Simulation summary

Within r2SCAN+rVV10, a (0001)-oriented surface of D019 Co3Pt (8.2 Å thick layer) (remark: doubtful) is found to have a D(E) averaged from about 0.2 eV below to about 0.2 eV above E_F of 0.787 states/eV per atom and an electron spin polarization in an energy window around E_F of -51.91 %.

FrNiBr3 (francium nickel bromide) (P63/mmc) was studied in r2SCAN+rVV10, where its highest spin magnetic moment among all atomic sites equals 1.551 μ_B.

Within DFT (PBEsol), a (101)-oriented surface of intermetallic CaZr4Zn5 (P4/mmm) (9.9 Å thick layer) is found to have a D(E) averaged from about 0.2 eV below to about 0.2 eV above E_F of 0.947 states/eV per atom.

Within r2SCAN meta-GGA, Zr substituting for Cu (site 2 of 2) in Cu2ZnGeTe4 (I-4) (1 in 8) is found to have a calculated energy gap between occupied and unoccupied states of 0.000 eV.

CsAgCdTe2 (cesium silver cadmium telluride) (I-4m2) was studied in DFT (PBEsol), where its mean atomic volume equals 32 Å³ per atom.

Within r2SCAN meta-GGA, Au2In3 (P63/mmc) is found to have a D(E) averaged from about 0.2 eV below to about 0.2 eV above E_F of 0.349 states/eV per atom.

Hg substituting for In in InGaZnO4 (R3m) (1 in 4) was studied in r2SCAN meta-GGA, where its lattice parameter a equals 3.325 Å, its c-axis length equals 25.83 Å, its average distance from the impurity site to the 6 nearest atoms equals 2.291 Å and its relative change in mean atomic volume equals 1.122 %.

Within DFT (PBEsol), phosphorus on the antimony site (3-fold site) in BaSb3 (barium antimonide) (C2/m) (1-in-24 replacement) is found to have a D(E) averaged from about 0.4 eV below to about 0.4 eV above E_F of 0.245 states/eV per atom.

Within r2SCAN meta-GGA, the neutral oxygen vacancy (site 6 of 6) in RbMnO2 (rubidium manganese oxide) (P-1) (cell size N_atoms = 24) (remark: not the ground state; doubtful: a missing or small moment may come from starting with too little spin, or none) is found to have a net spin magnetisation per cell of 24 μ_B and a highest spin magnetic moment among all atomic sites of 3.551 μ_B.

Within DFT (PBEsol), arsenic on the bismuth site in PbBiO2Cl (P21/m) (1-in-8 replacement) (remark: doubtful: it relaxed to a cell whose proportions differ from the given one's by over 8%) is found to have a substitution energy E_sub of 0.5 eV.

A (110)-oriented surface of M-type gadolinium tantalate (4.8 Å thick layer) was studied in HSEsol, where its highest spin magnetic moment among all atomic sites equals 6.888 μ_B.

Pt4Si (platinum silicide) (P4/nmm) was studied in SevenNet-0 (machine-learned potential), where its mean atomic volume equals 16 Å³ per atom.

RbKMg2BiSb (Imm2) was studied in DFT (PBEsol), where its bulk modulus equals 22 GPa.

Within MACE-MPA-0+D3(BJ) (machine-learned potential), a neutral copper interstitial defect in ZrCl2I2 (P2/c) (30-atom simulation cell, with respect to the elemental phases) is found to have a defect formation energy of 0.5 eV.

Within r2SCAN meta-GGA, tin on the gold site in L10 AuCu (P4/mmm) (1-in-16 replacement) (remark: doubtful: two programs disagree under PBEsol) is found to have a substitution energy E_sub of 0.4 eV.

Within HISS, a (110)-oriented surface of triclinic copper tungstate (3.4 Å thick layer) (remark: not the ground state; doubtful: this k-mesh is coarse for a metal) is found to have an electron affinity of 4.6 eV.